{"formula": "short-circuited TaN(111)/Hf₀.₅Zr₀.₅O₂(001)/TaN(111) capacitor with a polar Pca2_1 film and Ta-terminated electrodes", "case": "8 cation planes thick, ordered alloy, rock-salt TaN strained to fit the film, abrupt single-domain model, polarization counted from cubic fluorite, with 1/2 O removed for each outermost cation at its top interface, at the bottom electrode", "xc": "PBEsol with a finer k-mesh on r2SCAN+rVV10 geometries", "remark": "the same calculation in r2SCAN+rVV10 missed its lab check; an electrode reconstructed; includes any change in the interface's bonding", "ferroelectric modulation of the electron barrier height (polarisation away from minus towards the electrode) [eV]": -0.80}
{"formula": "wurtzite Al₀.₆₇Sc₀.₃₃N(0001) thin-film capacitor with its top and bottom Pt(111) electrodes shorted together", "case": "8 cation planes thick, ordered alloy with zigzag chains of the rarer cation, fcc Pt strained to fit the film, abrupt single-domain model, with Mo in place of the metal of the electrode's first plane at its top interface, at the bottom electrode", "xc": "r2SCAN+rVV10", "remark": "this method missed its lab check; an electrode reconstructed; includes any change in the interface's bonding", "ferroelectric modulation of the electron barrier height (polarisation away from minus towards the electrode) [eV]": -0.47, "effective screening length λ_eff [Å]": -0.019}